{"compound": "Ir(111), with a quarter layer of O in fcc hollows (2×2)", "system": "surface Ir atom (bonded to 9 Ir, and to C of the adsorbate; 1.1 Å below the adsorbate-free surface's top heavy atom) beside reacted GaEt3 (split into C2H5Ga (on Ir and O), C2H5 (on O) and C2H5 (on Ir)), coverage 0.98 per nm²", "method": "RPBE ΔSCF on r2SCAN+rVV10 geometries", "remark": "its lab check passed, but had no case like this; other products may be lower", "Ir 4f7/2 core-level binding energy (CLBE, Fermi-level reference, aligned to one measured peak) [eV]": 60.33, "Ir 4f7/2 BE shift from the substrate signal [eV]": -0.47}